Relaxed structures from a DFT study of these cases:
- a regular Si-Si bond with added H near the interface of SiO2 on relaxed Si0.25Ge0.75(001)
- a regular Si-Si bond near the interface of SiO2 on relaxed Si0.25Ge0.75(001)

They can include metastable forms and reference structures, such as a clean host or a free molecule. Learned potentials proposed many of the starting structures, and made any amorphous part.

A periodic cell (Ge70H5O72Si66, net moment 1 μB), relaxed in r2SCAN:
213
Lattice="11.2212 0 0 0 11.2212 0 0.0683 0.5976 30.4881" pbc="T T T"
O 10.605 5.55 0.067
O 11.143 0.324 0.342
O 3.589 11.144 0.434
Ge 6.689 1.164 0.479
Ge 1.655 7.43 0.463
O 5.375 9.312 0.451
Si 4.44 4.517 0.697
H 5.667 5.655 0.707
Si 7.034 6.652 0.691
Si 0.989 1.48 0.815
Si 10.092 10.376 0.824
Si 9.682 4.495 0.892
Si 5.966 8.446 1.716
Si 2.774 0.372 1.82
Ge 5.632 2.867 1.914
Ge 2.808 5.792 1.875
Ge 8.355 0.201 2.024
Ge 0.111 8.657 1.96
Ge 11.07 3.027 2.11
Ge 8.411 5.772 2.342
Ge 4.338 7.235 3.205
Ge 1.599 10.028 3.312
Ge 4.167 1.576 3.362
Ge 1.414 4.412 3.381
Ge 7.044 9.88 3.351
Ge 9.712 1.606 3.512
Ge 6.987 4.226 3.513
Ge 9.913 7.295 3.464
Ge 0.042 0.142 4.741
Ge 5.593 0.109 4.74
Si 2.95 8.608 4.707
Si 2.828 3.013 4.76
Ge 0.034 5.797 4.84
Ge 5.569 5.756 4.764
Si 8.48 8.633 4.82
Si 8.414 2.97 4.946
Ge 1.437 1.599 6.136
Ge 1.509 7.237 6.133
Ge 7.063 7.176 6.13
Ge 7.006 1.525 6.202
Si 4.186 4.373 6.167
Si 9.834 4.385 6.209
Si 4.233 9.961 6.158
Si 9.862 9.992 6.172
Ge 2.845 0.151 7.543
Ge 5.636 8.591 7.542
Ge 0.019 2.986 7.565
Ge 5.595 2.983 7.562
Ge 2.842 5.781 7.57
Ge 8.446 5.772 7.582
Ge 0.044 8.607 7.557
Ge 8.474 11.367 7.579
Ge 4.207 1.583 9.003
Ge 9.847 1.582 9.005
Ge 7.045 4.35 9.001
Ge 1.439 4.366 8.995
Ge 4.236 7.199 8.99
Ge 9.837 7.203 8.995
Ge 1.455 9.982 9.01
Ge 7.059 9.963 8.989
Si 2.844 2.999 10.394
Si 8.47 2.978 10.386
Ge 11.217 5.745 10.398
Ge 5.613 5.761 10.399
Si 2.861 8.59 10.394
Si 8.44 8.597 10.387
Ge 0.028 11.381 10.426
Ge 5.64 11.382 10.399
Si 9.809 9.965 11.745
Ge 1.468 1.618 11.801
Ge 7.084 1.603 11.79
Si 9.823 4.335 11.779
Si 4.21 4.369 11.774
Ge 1.453 7.159 11.758
Ge 7.038 7.192 11.775
Si 4.243 9.968 11.758
Ge 8.428 5.73 13.147
Ge 11.182 8.545 13.091
Ge 11.244 3.014 13.219
Ge 5.656 3.055 13.164
Ge 2.824 5.717 13.208
Ge 5.592 8.579 13.191
Ge 2.911 11.392 13.153
Ge 8.484 11.368 13.186
Ge 1.395 9.961 14.418
Ge 4.343 1.609 14.585
Ge 9.845 1.603 14.635
Ge 9.838 7.089 14.559
Ge 4.144 7.189 14.634
Ge 7.087 9.923 14.585
Ge 1.449 4.344 14.733
Ge 7.002 4.464 14.684
Si 8.509 8.526 15.936
Si 2.667 8.597 15.917
Si 8.431 3.022 15.988
Ge 0.086 11.347 15.954
Ge 5.759 11.368 16.003
Si 2.885 2.874 16.051
Ge 11.245 5.818 16.141
Ge 5.567 5.922 16.145
Ge 3.773 10.369 17.035
Si 2.043 0.86 17.128
Si 10.315 9.509 17.108
Si 7.22 1.551 17.34
Si 0.842 7.836 17.259
Si 4.269 4.299 17.387
Si 7.064 7.385 17.438
Ge 9.909 4.206 17.493
H 10.931 3.162 17.971
O 8.426 0.897 18.281
O 7.745 6.268 18.398
Si 5.556 2.67 18.544
O 3.309 5.082 18.515
O 6.499 8.54 18.478
H 3.973 10.012 18.505
O 9.896 9.93 18.65
O 1.865 0.805 18.79
O 1.036 7.714 18.91
O 4.373 1.613 18.985
Si 8.895 5.503 19.235
Si 9.015 11.079 19.373
Si 2.934 1.589 19.724
O 0.905 5.231 19.674
Si 2.393 4.628 19.774
O 9.955 6.619 19.776
O 2.28 3.045 19.858
O 6.24 3.18 19.923
Si 0.335 6.718 19.978
Si 6.666 9.156 19.97
O 7.716 10.378 20.049
O 9.982 0.614 20.454
O 8.173 4.833 20.534
O 5.222 9.692 20.51
Si 6.726 4.266 20.996
O 7.16 8.009 21.026
O 5.602 5.428 21.055
O 3.191 0.993 21.188
O 3.001 5.114 21.18
O 3.979 7.506 21.274
O 0.673 7.181 21.485
Si 4.239 5.974 21.716
Si 4.427 8.987 21.744
Si 10.563 11.459 21.929
O 3.13 9.82 22.203
O 10.037 9.95 22.156
O 0.951 11.434 22.18
O 6.861 3.493 22.395
Si 2.559 11.334 22.374
Si 6.94 7.989 22.635
O 5.537 8.778 22.936
O 9.918 1.243 23.011
Si 0.511 6.922 23.068
O 6.894 6.477 23.191
O 4.239 5.833 23.328
O 11.014 5.508 23.372
O 8.15 8.675 23.412
Si 9.668 9.157 23.503
O 10.769 8.022 23.734
O 3.094 0.638 23.811
O 1.94 6.997 23.804
Si 6.581 3.035 23.912
O 5.191 2.232 24.055
O 7.714 1.967 24.342
Si 9.327 1.959 24.329
O 9.798 3.481 24.296
Si 3.211 6.294 24.493
Si 10.129 5.002 24.627
Si 7.18 5.913 24.688
O 6.606 4.397 24.81
O 9.685 10.113 24.77
Si 4.09 1.368 24.862
O 8.784 5.87 24.862
O 2.787 4.986 25.326
O 3.922 7.364 25.47
O 9.841 1.26 25.7
O 3.203 2.417 25.704
O 6.51 6.943 25.762
O 4.775 11.56 25.928
O 10.99 5.088 25.984
Si 10.245 10.944 25.994
O 0.637 10.806 26.112
Si 3.239 3.867 26.39
Si 5.175 7.571 26.474
O 5.234 9.142 26.877
O 4.694 4.214 27.011
Si 4.523 10.573 27.204
O 9.598 10.333 27.348
O 2.918 10.411 27.361
Si 1.447 11.028 27.502
O 2.231 3.847 27.629
Si 10.745 5.045 27.572
O 1.384 1.377 27.832
O 4.955 6.716 27.84
O 9.222 5.509 27.903
O 10.982 3.541 28.161
Si 5.184 5.155 28.228
O 0.578 6.095 28.23
Si 1.224 2.868 28.403
O 6.75 4.835 28.462
O 5.046 11.174 28.636
Si 10.311 9.76 28.683
O 0.652 10.231 28.668
O 10.352 8.157 28.825
Si 8.103 5.467 29.066
Si 0.19 7.083 29.459
O 4.341 4.83 29.574
H 7.432 2.355 29.738
O 7.738 6.955 29.666
O 9.506 10.378 29.934
O 1.6 2.849 29.967
O 8.667 4.516 30.27
Si 5.107 11.35 30.271
H 2.774 9.018 30.454

A periodic cell (Ge70H5O72Si66, net moment 1 μB), relaxed in r2SCAN:
213
Lattice="11.2212 0 0 0 11.2212 0 0.0683 0.5976 30.4881" pbc="T T T"
O 10.513 5.629 0.074
O 11.076 0.334 0.333
Ge 1.621 7.407 0.448
O 3.48 11.181 0.421
Ge 6.605 1.18 0.504
O 5.239 9.352 0.598
Si 4.703 4.836 0.741
Si 0.907 1.495 0.837
Si 9.588 4.525 0.839
Si 10.044 10.364 0.803
Si 6.418 6.49 0.929
Si 2.693 0.383 1.836
Ge 5.607 2.949 1.921
Ge 2.811 5.816 1.888
Si 5.693 8.439 1.892
Ge 0.052 8.641 1.941
Ge 8.277 0.167 2.006
Ge 10.972 3.063 2.099
Ge 8.232 5.776 2.24
Ge 4.111 1.622 3.332
Ge 1.371 4.416 3.349
Ge 1.509 10.029 3.323
Ge 4.126 7.292 3.361
Ge 9.781 7.278 3.39
Ge 6.976 9.86 3.377
Ge 9.626 1.604 3.497
Ge 6.95 4.231 3.561
Ge 5.515 0.121 4.72
Ge 11.182 0.154 4.735
Si 2.762 3.02 4.761
Ge 5.491 5.772 4.781
Ge 11.161 5.799 4.779
Si 2.78 8.644 4.815
Si 8.418 8.619 4.829
Si 8.358 2.956 4.972
Ge 1.373 1.602 6.132
Ge 6.995 7.178 6.144
Ge 6.928 1.517 6.204
Si 4.115 4.381 6.174
Si 9.785 4.385 6.201
Ge 1.361 7.232 6.163
Si 4.155 9.989 6.175
Si 9.793 9.992 6.173
Ge 5.572 8.607 7.545
Ge 2.781 0.174 7.561
Ge 5.523 2.983 7.567
Ge 11.188 2.994 7.568
Ge 2.753 5.785 7.567
Ge 8.392 5.772 7.582
Ge 11.164 8.612 7.59
Ge 8.4 11.36 7.58
Ge 4.146 1.592 9.023
Ge 9.786 1.582 8.995
Ge 6.992 4.344 8.996
Ge 1.382 4.366 9.009
Ge 4.165 7.204 8.979
Ge 9.759 7.202 9.022
Ge 1.395 9.982 9.012
Ge 6.997 9.963 9.003
Si 2.791 3.008 10.409
Si 8.419 2.977 10.387
Ge 11.163 5.749 10.41
Ge 5.555 5.764 10.384
Si 2.806 8.595 10.398
Si 8.374 8.598 10.407
Ge 5.587 11.388 10.41
Ge 11.192 11.386 10.423
Si 9.759 9.968 11.749
Ge 1.417 1.617 11.804
Ge 7.038 1.606 11.798
Si 9.775 4.331 11.783
Si 4.167 4.374 11.778
Ge 1.407 7.162 11.765
Ge 6.977 7.188 11.778
Si 4.192 9.968 11.763
Ge 8.379 5.727 13.145
Ge 11.14 8.553 13.095
Ge 11.203 3.014 13.224
Ge 5.616 3.062 13.172
Ge 2.789 5.724 13.215
Ge 5.544 8.579 13.197
Ge 2.867 11.396 13.156
Ge 8.443 11.373 13.194
Ge 1.359 9.965 14.423
Ge 9.798 7.086 14.55
Ge 4.306 1.609 14.589
Ge 9.813 1.603 14.644
Ge 4.114 7.188 14.648
Ge 7.048 9.922 14.585
Ge 1.418 4.34 14.733
Ge 6.968 4.465 14.694
Si 8.478 8.526 15.928
Si 2.64 8.603 15.916
Si 8.407 3.027 15.994
Ge 0.059 11.353 15.967
Ge 5.731 11.37 16.009
Si 2.857 2.877 16.061
Ge 11.213 5.818 16.128
Ge 5.549 5.929 16.163
Ge 3.746 10.37 17.045
Si 2.019 0.864 17.146
Si 10.289 9.499 17.095
Si 0.817 7.831 17.243
Si 7.213 1.544 17.345
Si 4.263 4.292 17.393
Ge 9.894 4.21 17.492
Si 7.058 7.392 17.454
H 10.921 3.166 17.959
O 8.434 0.889 18.27
O 7.757 6.285 18.413
O 3.32 5.071 18.535
O 6.503 8.551 18.496
H 3.951 10.003 18.513
Si 5.553 2.662 18.55
O 9.866 9.897 18.641
O 1.853 0.816 18.809
O 1.025 7.706 18.889
O 4.365 1.606 18.98
Si 8.901 5.505 19.246
Si 9.021 11.071 19.364
Si 2.937 1.584 19.74
O 0.919 5.227 19.684
Si 2.406 4.624 19.799
O 9.967 6.604 19.808
O 2.295 3.042 19.9
O 6.223 3.175 19.935
Si 0.351 6.716 19.979
Si 6.68 9.168 19.987
O 7.718 10.402 20.061
O 10.023 0.587 20.425
O 8.178 4.814 20.532
O 5.238 9.691 20.538
Si 6.73 4.258 21.003
O 7.201 8.026 21.035
O 5.62 5.434 21.059
O 3.218 0.975 21.194
O 3.016 5.126 21.197
O 4.005 7.509 21.319
O 0.736 7.205 21.467
Si 4.263 5.971 21.736
Si 4.462 8.987 21.784
Si 10.598 11.428 21.902
O 10.096 9.909 22.122
O 0.982 11.43 22.191
O 3.172 9.824 22.258
O 6.86 3.488 22.404
Si 2.591 11.338 22.399
Si 6.996 7.997 22.647
O 9.91 1.196 22.968
Si 0.591 6.923 23.048
O 5.589 8.775 22.96
O 6.973 6.475 23.181
O 11.129 5.485 23.32
O 4.28 5.8 23.346
O 8.201 8.695 23.428
Si 9.735 9.141 23.487
O 10.811 7.984 23.721
O 3.121 0.667 23.828
O 2.013 7.032 23.799
Si 6.618 3.042 23.931
O 5.23 2.245 24.111
O 9.844 3.464 24.176
Si 9.362 1.949 24.28
O 7.751 1.965 24.34
Si 3.277 6.326 24.508
Si 10.23 4.961 24.557
Si 7.29 5.914 24.675
O 9.82 10.112 24.741
O 6.691 4.409 24.822
O 8.902 5.855 24.813
Si 4.098 1.401 24.897
O 2.815 5.066 25.393
O 4.042 7.402 25.436
O 9.907 1.275 25.652
O 3.201 2.483 25.684
O 6.639 6.966 25.74
O 11.133 4.962 25.895
Si 10.33 10.971 25.968
O 4.744 11.599 25.995
O 0.719 10.866 26.135
Si 3.26 3.909 26.417
Si 5.298 7.594 26.444
O 5.361 9.17 26.848
O 4.702 4.237 27.055
Si 4.56 10.539 27.227
O 9.66 10.353 27.311
O 2.967 10.242 27.354
Si 10.808 4.83 27.466
Si 1.55 10.97 27.525
O 9.228 5.097 27.641
O 2.288 3.847 27.686
O 5.065 6.741 27.8
O 1.669 1.298 27.925
O 11.077 3.331 28.045
Si 5.223 5.191 28.25
O 0.478 5.956 28.238
Si 1.338 2.788 28.425
O 6.744 4.702 28.442
Si 10.349 9.761 28.646
O 10.358 8.134 28.733
O 0.69 10.201 28.668
O 5.016 11.121 28.691
Si 8.174 5.288 28.841
H 8.719 7.455 28.974
O 7.948 6.877 29.091
Si 0.174 7.027 29.42
H 7.363 2.32 29.747
O 4.433 5.028 29.655
O 9.515 10.334 29.895
O 1.576 2.858 30.01
O 8.718 4.471 30.145
Si 5.019 11.351 30.325
H 2.722 9.005 30.418

A periodic cell (Ge70H5O72Si66, charge +1), relaxed in r2SCAN:
213
Lattice="11.2212 0 0 0 11.2212 0 0.0683 0.5976 30.4881" pbc="T T T"
O 10.546 5.546 0.055
O 11.209 0.354 0.359
Ge 6.702 1.1 0.448
Ge 1.621 7.421 0.417
H 8.508 8.159 0.445
O 3.583 11.161 0.422
O 5.268 9.249 0.47
Si 7.544 7.069 0.689
Si 1.038 1.514 0.844
Si 4.222 4.348 0.763
Si 10.124 10.417 0.773
Si 9.681 4.477 0.923
Si 5.86 8.35 1.716
Si 2.8 0.374 1.83
Ge 5.704 2.868 1.877
Ge 2.734 5.807 1.899
Ge 0.108 8.668 1.925
Ge 8.362 0.162 2.009
Ge 11.071 3.018 2.13
Ge 8.468 5.786 2.383
Ge 4.293 7.223 3.236
Ge 7.054 9.806 3.317
Ge 1.587 10.031 3.295
Ge 4.197 1.582 3.357
Ge 1.401 4.372 3.431
Ge 9.696 1.584 3.506
Ge 6.991 4.288 3.514
Ge 9.971 7.304 3.492
Ge 0.038 0.137 4.74
Si 2.91 8.61 4.709
Ge 5.629 11.3 4.709
Si 2.853 2.996 4.778
Ge 5.549 5.763 4.784
Si 8.501 8.62 4.825
Si 8.405 2.969 4.922
Ge 0.058 5.803 4.875
Ge 1.44 1.582 6.137
Ge 7.075 7.175 6.136
Si 4.235 9.956 6.135
Ge 7.015 1.514 6.186
Si 4.188 4.366 6.188
Si 9.831 4.377 6.201
Ge 1.522 7.237 6.167
Si 9.868 9.987 6.178
Ge 5.639 8.594 7.536
Ge 2.852 11.36 7.539
Ge 0.021 2.981 7.559
Ge 5.601 2.962 7.562
Ge 2.851 5.776 7.593
Ge 8.45 5.762 7.585
Ge 0.04 8.603 7.57
Ge 8.481 11.364 7.577
Ge 4.208 1.57 9.004
Ge 9.853 1.576 9.004
Ge 7.052 4.334 9
Ge 1.435 4.361 8.999
Ge 4.249 7.199 8.996
Ge 9.837 7.196 9.001
Ge 1.461 9.974 9.012
Ge 7.061 9.963 8.987
Si 2.842 2.988 10.39
Si 8.477 2.969 10.387
Ge 11.217 5.739 10.404
Ge 5.624 5.754 10.396
Si 2.866 8.584 10.398
Si 8.439 8.592 10.384
Ge 0.035 11.377 10.425
Ge 5.643 11.376 10.402
Si 9.811 9.958 11.74
Ge 1.471 1.611 11.804
Ge 7.089 1.597 11.791
Si 9.826 4.326 11.782
Si 4.212 4.361 11.764
Ge 1.456 7.153 11.76
Ge 7.044 7.186 11.774
Si 4.245 9.961 11.76
Ge 8.432 5.724 13.145
Ge 11.184 8.539 13.09
Ge 11.247 3.006 13.221
Ge 5.658 3.051 13.159
Ge 2.829 5.709 13.205
Ge 5.594 8.571 13.191
Ge 2.913 11.384 13.155
Ge 8.489 11.362 13.184
Ge 1.395 9.954 14.419
Ge 4.345 1.603 14.58
Ge 9.847 1.597 14.637
Ge 9.841 7.081 14.558
Ge 4.147 7.181 14.634
Ge 7.09 9.918 14.58
Ge 1.452 4.338 14.733
Ge 7.004 4.462 14.678
Si 8.511 8.52 15.929
Si 2.668 8.589 15.915
Si 2.889 2.866 16.047
Si 8.432 3.021 15.982
Ge 0.087 11.34 15.957
Ge 5.761 11.364 15.996
Ge 11.247 5.812 16.142
Ge 5.572 5.916 16.143
Ge 3.777 10.362 17.029
Si 2.047 0.852 17.128
Si 10.314 9.498 17.105
Si 7.222 1.55 17.332
Si 0.845 7.828 17.263
Si 4.275 4.291 17.383
Si 7.065 7.386 17.438
Ge 9.908 4.2 17.492
H 10.928 3.152 17.962
O 8.438 0.889 18.251
O 7.75 6.27 18.392
Si 5.558 2.662 18.546
O 3.317 5.084 18.501
O 6.496 8.543 18.471
H 3.983 10.002 18.497
O 9.883 9.912 18.642
O 1.873 0.798 18.787
O 1.037 7.707 18.913
O 4.381 1.596 18.981
Si 8.893 5.501 19.235
Si 9.013 11.075 19.357
O 0.909 5.218 19.649
Si 2.942 1.583 19.723
O 2.296 3.043 19.839
Si 2.4 4.625 19.761
O 9.959 6.608 19.776
O 6.23 3.186 19.924
Si 0.34 6.7 19.977
Si 6.659 9.167 19.963
O 7.703 10.396 20.031
O 9.99 0.611 20.425
O 8.168 4.832 20.53
O 5.213 9.694 20.505
Si 6.714 4.279 20.991
O 5.599 5.451 21.038
O 7.165 8.027 21.019
O 3.189 0.999 21.192
O 3.002 5.118 21.166
O 3.965 7.517 21.283
O 0.686 7.133 21.49
Si 4.235 5.983 21.707
Si 4.421 8.997 21.746
Si 10.558 11.45 21.904
O 10.061 9.926 22.105
O 3.128 9.834 22.214
O 0.943 11.454 22.187
O 6.83 3.519 22.398
Si 2.552 11.347 22.381
Si 6.946 8.01 22.628
O 5.537 8.787 22.933
O 9.864 1.214 22.975
Si 0.526 6.899 23.077
O 6.911 6.493 23.177
O 4.24 5.825 23.321
O 11.074 5.476 23.434
O 8.151 8.711 23.405
Si 9.685 9.152 23.461
O 10.751 7.988 23.706
O 3.085 0.655 23.819
O 1.953 7.016 23.815
Si 6.554 3.061 23.913
O 5.147 2.293 24.076
O 9.741 3.476 24.212
O 7.667 1.964 24.325
Si 9.281 1.953 24.282
Si 3.22 6.291 24.49
Si 10.118 4.965 24.63
Si 7.199 5.93 24.671
O 9.768 10.128 24.709
O 6.607 4.421 24.82
Si 4.072 1.39 24.873
O 8.802 5.879 24.851
O 2.786 4.984 25.328
O 3.941 7.346 25.476
O 9.812 1.277 25.661
O 6.545 6.974 25.741
O 3.172 2.405 25.751
Si 10.271 10.976 25.941
O 4.794 11.585 25.924
O 10.902 4.951 26.038
O 0.664 10.905 26.092
Si 3.193 3.868 26.408
Si 5.207 7.58 26.452
O 5.243 9.151 26.859
O 4.627 4.203 27.089
Si 4.538 10.582 27.184
O 9.622 10.319 27.276
O 2.933 10.444 27.344
Si 1.462 11.055 27.493
O 2.161 3.873 27.632
Si 10.664 5.002 27.622
O 5.026 6.721 27.825
O 1.378 1.379 27.932
O 9.148 5.464 27.994
Si 5.189 5.171 28.24
O 0.483 6.117 28.203
O 10.949 3.535 28.289
Si 1.211 2.884 28.458
O 6.706 4.699 28.508
Si 10.318 9.791 28.631
O 0.678 10.176 28.61
O 5.057 11.146 28.639
O 10.27 8.195 28.879
Si 8.022 5.371 29.153
Si 0.114 7.089 29.443
O 4.354 5.018 29.65
H 7.439 2.269 29.694
O 7.508 6.795 29.768
O 9.556 10.543 29.835
O 1.665 2.908 30.012
Si 5.085 11.299 30.27
O 8.636 4.452 30.359
H 2.782 8.963 30.416

A periodic cell (Ge70H5O72Si66, charge +1), relaxed in r2SCAN:
213
Lattice="11.2212 0 0 0 11.2212 0 0.0683 0.5976 30.4881" pbc="T T T"
O 10.504 5.56 0.047
O 11.136 0.321 0.329
O 5.405 9.264 0.431
Ge 6.665 1.153 0.493
Ge 1.642 7.412 0.468
O 3.578 11.074 0.455
Si 4.737 4.775 0.723
Si 0.984 1.472 0.804
Si 10.084 10.374 0.808
Si 9.649 4.487 0.912
Si 6.593 6.354 0.896
Si 2.76 0.35 1.824
Si 5.853 8.409 1.764
Ge 5.656 2.908 1.924
Ge 2.873 5.814 1.873
Ge 8.345 0.185 2.019
Ge 0.094 8.651 1.951
Ge 11.067 3.024 2.107
Ge 8.333 5.734 2.351
Ge 4.157 1.591 3.333
Ge 1.446 4.404 3.347
Ge 4.271 7.258 3.292
Ge 7.047 9.844 3.338
Ge 1.572 10.02 3.321
Ge 9.865 7.293 3.43
Ge 9.705 1.593 3.513
Ge 6.987 4.177 3.591
Ge 0.03 0.135 4.749
Ge 5.577 0.094 4.704
Si 2.821 3.001 4.762
Ge 5.559 5.745 4.799
Ge 0.019 5.787 4.785
Si 2.896 8.624 4.759
Si 8.466 8.616 4.834
Si 8.431 2.935 4.987
Ge 1.427 1.594 6.139
Ge 1.462 7.222 6.136
Ge 6.99 1.491 6.2
Si 4.164 4.361 6.179
Si 9.848 4.38 6.205
Ge 7.054 7.169 6.15
Si 4.222 9.971 6.163
Si 9.848 9.983 6.177
Ge 5.624 8.594 7.548
Ge 2.837 0.157 7.552
Ge 0.019 2.984 7.573
Ge 5.582 2.963 7.56
Ge 2.811 5.771 7.572
Ge 8.451 5.764 7.584
Ge 0.018 8.598 7.568
Ge 8.456 11.346 7.589
Ge 4.197 1.578 9.016
Ge 9.834 1.576 8.999
Ge 7.042 4.335 8.991
Ge 1.428 4.359 9.011
Ge 4.215 7.195 8.982
Ge 9.824 7.196 9.01
Ge 1.445 9.974 9.007
Ge 7.045 9.953 9.005
Si 2.836 2.995 10.402
Si 8.461 2.97 10.386
Ge 11.207 5.74 10.409
Ge 5.603 5.754 10.383
Si 2.849 8.586 10.395
Si 8.427 8.588 10.398
Ge 5.631 11.378 10.409
Ge 11.239 11.377 10.42
Si 9.8 9.962 11.744
Ge 1.457 1.612 11.802
Ge 7.076 1.601 11.794
Si 9.812 4.328 11.783
Si 4.205 4.367 11.771
Ge 1.445 7.157 11.762
Ge 7.023 7.182 11.773
Si 4.23 9.963 11.761
Ge 8.415 5.724 13.146
Ge 11.175 8.545 13.091
Ge 11.236 3.009 13.22
Ge 5.65 3.056 13.165
Ge 2.821 5.716 13.207
Ge 5.581 8.573 13.191
Ge 2.901 11.389 13.156
Ge 8.479 11.368 13.187
Ge 1.385 9.96 14.42
Ge 4.334 1.61 14.584
Ge 9.837 1.602 14.638
Ge 9.829 7.087 14.552
Ge 4.136 7.187 14.637
Ge 7.079 9.922 14.579
Ge 1.443 4.342 14.73
Ge 6.992 4.464 14.687
Si 8.504 8.528 15.926
Si 2.661 8.598 15.915
Si 8.426 3.026 15.987
Ge 0.079 11.348 15.957
Ge 5.753 11.368 15.999
Si 2.879 2.876 16.053
Ge 11.238 5.819 16.134
Ge 5.56 5.924 16.149
Ge 3.767 10.371 17.032
Si 2.037 0.861 17.129
Si 10.308 9.507 17.105
Si 7.217 1.552 17.335
Si 0.836 7.835 17.253
Si 4.266 4.3 17.394
Si 7.059 7.395 17.43
Ge 9.903 4.212 17.49
H 10.924 3.168 17.969
O 8.431 0.899 18.267
O 7.746 6.289 18.398
Si 5.555 2.667 18.544
O 3.313 5.077 18.53
O 6.49 8.56 18.458
H 3.969 10.012 18.501
O 9.884 9.924 18.646
O 1.861 0.807 18.79
O 1.035 7.711 18.902
O 4.368 1.612 18.977
Si 8.892 5.515 19.231
Si 9.013 11.082 19.364
Si 2.933 1.587 19.724
O 0.905 5.23 19.679
Si 2.391 4.624 19.786
O 9.957 6.62 19.783
O 2.279 3.041 19.872
O 6.234 3.175 19.927
Si 0.338 6.719 19.976
Si 6.659 9.172 19.951
O 7.707 10.395 20.041
O 9.986 0.615 20.443
O 8.166 4.839 20.524
O 5.217 9.696 20.507
Si 6.721 4.271 20.988
O 5.592 5.429 21.047
O 7.162 8.016 20.993
O 3.2 0.985 21.185
O 2.993 5.112 21.197
O 3.968 7.508 21.265
O 0.686 7.19 21.48
Si 4.234 5.979 21.711
Si 4.425 8.985 21.738
Si 10.569 11.46 21.916
O 10.053 9.947 22.141
O 3.139 9.822 22.221
O 0.956 11.443 22.182
O 6.864 3.508 22.394
Si 2.564 11.337 22.375
Si 6.951 7.985 22.6
O 5.542 8.754 22.925
O 9.909 1.234 23
O 6.933 6.462 23.138
Si 0.531 6.938 23.062
O 4.251 5.855 23.33
O 11.066 5.508 23.379
O 8.153 8.675 23.386
Si 9.671 9.154 23.482
O 10.767 8.017 23.73
O 3.098 0.653 23.812
O 1.958 7.042 23.807
Si 6.587 3.053 23.909
O 5.197 2.253 24.065
O 7.725 1.995 24.349
Si 9.338 1.961 24.317
O 9.841 3.473 24.288
Si 3.208 6.295 24.486
Si 10.161 4.996 24.612
Si 7.211 5.921 24.638
O 6.61 4.42 24.808
O 8.812 5.861 24.842
O 9.678 10.106 24.756
Si 4.093 1.384 24.859
O 2.735 4.978 25.285
O 3.928 7.305 25.53
O 9.849 1.256 25.689
O 3.21 2.426 25.718
O 6.558 6.995 25.686
O 4.78 11.581 25.933
O 10.997 5.086 25.991
Si 10.245 10.938 25.973
O 0.637 10.79 26.098
Si 3.193 3.888 26.37
Si 5.232 7.592 26.429
O 5.259 9.16 26.845
O 4.625 4.303 27.009
Si 4.527 10.582 27.192
O 9.595 10.325 27.331
O 2.923 10.404 27.35
Si 1.448 11.013 27.485
O 2.193 3.852 27.618
Si 10.767 5.032 27.571
O 1.374 1.362 27.824
O 5.188 6.77 27.848
O 9.229 5.496 27.916
O 10.966 3.53 28.176
Si 5.226 5.178 28.204
O 0.566 6.094 28.252
Si 1.213 2.849 28.398
O 6.775 4.696 28.351
O 5.046 11.149 28.643
Si 10.309 9.762 28.666
O 0.654 10.207 28.652
O 10.31 8.154 28.827
Si 8.097 5.281 29.017
H 7.118 7.385 29.003
Si 0.152 7.085 29.472
O 4.492 4.99 29.628
H 7.409 2.291 29.725
O 7.54 6.819 29.673
O 9.498 10.384 29.914
O 1.606 2.835 29.958
O 8.62 4.471 30.297
Si 5.098 11.316 30.28
H 2.725 9.012 30.408
